* α-quartz SiO2, H_i–P_Si pair, q = +1, S = 1/2, approximately C1 symmetry: r2SCAN on HSE06 geometries (remark: this charge is never the stable one) summed spin population Σρ(H) 0.00 electrons, summed spin population Σρ(O) 0.40 electrons, summed spin population Σρ(P) 0.60 electrons, summed spin population Σρ(Si) 0.01 electrons
* β-Si3N4 in P63/m, H_i–Si_N pair, charge state +1, total spin 1/2, N site with CN = 3 (avg. N–Si 1.74 Å), point group ≈ Cs: r2SCAN on HSE06 geometries (remark: this charge is never the stable one) summed spin population Σρ(H) 0.00 electrons, summed spin population Σρ(N) 0.40 electrons, summed spin population Σρ(Si) 0.60 electrons
* rock-salt MgO, H_i–H_i pair, charge -1, spin 1/2, about D2h symmetry: DD-PBE0 on HSE06 geometries (remark: this charge is never the stable one) summed spin population Σρ(H) 0.67 electrons, summed spin population Σρ(Mg) 0.07 electrons, summed spin population Σρ(O) 0.26 electrons
* bixbyite Y2O3, H_i, q = 0, S = 1/2, approximately C3 symmetry: HSE06 hybrid DFT (remark: this charge is never the stable one) summed spin population Σρ(H) 0.62 electrons, summed spin population Σρ(O) 0.38 electrons, summed spin population Σρ(Y) 0.00 electrons
* monoclinic HfO2 in P21/c, H_i–La_Hf pair, q = -1, S = 1/2, approximately C1 symmetry: DD-PBE0 on HSE06 geometries (remark: this charge is never the stable one) summed spin population Σρ(H) 0.01 electrons, summed spin population Σρ(Hf) 0.64 electrons, summed spin population Σρ(La) 0.00 electrons, summed spin population Σρ(O) 0.35 electrons
* Si-I, O_i–H_i pair, 0 charge state, S = 1/2, symmetry close to Cs: r2SCAN on HSE06 geometries (remark: this charge is never the stable one; probably depends on the cell's size) summed spin population Σρ(H) 0.06 electrons, summed spin population Σρ(O) 0.01 electrons, summed spin population Σρ(Si) 0.93 electrons